Calculated properties

Formula, Symmetry, Case, Functional, Remark, "-d ln D/d(1/kBT) at 300 °C, D being the net-transport (not tracer) diffusivity of Ru along a [eV]", log₁₀(Da / cm² s⁻¹) for net Ru transport at 100 °C (non-tracer), log₁₀(Da / cm² s⁻¹) for net Ru transport at 300 °C (non-tracer), log₁₀(Da / cm² s⁻¹) for net Ru transport at 400 °C (non-tracer), Arrhenius prefactor of the a-axis net-transport (non-tracer) diffusivity of Ru [cm²/s], Activation volume for net-transport (non-tracer) diffusion of Ru along the a axis [atomic volumes]
Ru2Si, Pnma, 0.2 at.% excess Ru, r2SCAN + transition-state theory with r2SCAN vibrations, this method missed its lab check on diffusion in compounds; a lower path may exist, 3.59, -48.4, -31.5, -26.8, 1, 1.01